With DFT (PBE), we obtain for Al₂PAs in Cm a harmonic mean of the directional hole effective masses of 0.290 m_0, a G_Hill of 43.37 GPa, an E_VRH of 109.0 GPa, a νH of 0.257 and a theoretical Vickers hardness (Hv, empirical model) of 6.549 GPa.